DFT results

LiCuO (I4/mmm) | r²SCAN with spin–orbit coupling (remark: The undoped crystal's own electrons and holes change the coefficient by 10 μV/K or more up to 10¹⁸ per cm³ at 900 K, and the second set's often at heavier doping and lower temperature too. Those values hang on the gap, and on giving electrons and holes the same relaxation time. r2SCAN usually makes a gap too narrow. HSE06 gives these bands a gap of 2.29 eV) | intrinsic a-axis conductivity normalised by the relaxation time τ at 900 K 0.0011 ×10¹⁸ per Ω m s | intrinsic σ/τ along c at 900 K 0.0013 ×10¹⁸ per Ω m s
TaMoN (P4/nmm) | r²SCAN with spin–orbit coupling (remark: The undoped crystal's own electrons and holes change the coefficient by 10 μV/K or more up to 10²¹ per cm³ at 300 K, up to 10²¹ at 600 K and up to 10²¹ at 900 K, and the second set's often at heavier doping and lower temperature too. Those values hang on the overlap, and on giving electrons and holes the same relaxation time. r2SCAN can close a real gap. HSE06 gives these bands no gap) | intrinsic a-axis conductivity normalised by the relaxation time τ at 300 K 860 ×10¹⁸ per Ω m s | intrinsic a-axis conductivity normalised by the relaxation time τ at 600 K 850 ×10¹⁸ per Ω m s | intrinsic a-axis conductivity normalised by the relaxation time τ at 900 K 830 ×10¹⁸ per Ω m s | intrinsic σ/τ along c at 300 K 78 ×10¹⁸ per Ω m s | intrinsic σ/τ along c at 600 K 80 ×10¹⁸ per Ω m s | intrinsic σ/τ along c at 900 K 82 ×10¹⁸ per Ω m s
ZnSb2 (P21/c) | HSE06 with spin–orbit coupling | intrinsic conductivity normalised by the relaxation time τ at 600 K 0.0024 ×10¹⁸ per Ω m s | intrinsic conductivity normalised by the relaxation time τ at 900 K 0.063 ×10¹⁸ per Ω m s
InSbTe3 (R3m) | r²SCAN with spin–orbit coupling (remark: The undoped crystal's own electrons and holes change the coefficient by 10 μV/K or more up to 10¹⁹ per cm³ at 300 K, up to 10²⁰ at 600 K and up to 10²⁰ at 900 K, and the second set's often at heavier doping and lower temperature too. Those values, of which some even have their sign reversed, hang on the overlap, and on giving electrons and holes the same relaxation time. r2SCAN can close a real gap. HSE06 gives these bands a gap of 0.12 eV) | intrinsic conductivity normalised by the relaxation time τ at 300 K 2.7 ×10¹⁸ per Ω m s | intrinsic conductivity normalised by the relaxation time τ at 600 K 6.5 ×10¹⁸ per Ω m s | intrinsic conductivity normalised by the relaxation time τ at 900 K 12 ×10¹⁸ per Ω m s